formula, space group, case, theory, remark, result
C₄H₄N₈, P2₁/c, under an applied pressure of 2 GPa, HISS, -, calculated lowest direct bandgap 3.751 eV
C₂₆H₈Br₂F₁₄N₂O₄, P-1, under an applied pressure of 0.5 GPa, rVV10, doubtful, electron band mass 2.02 m0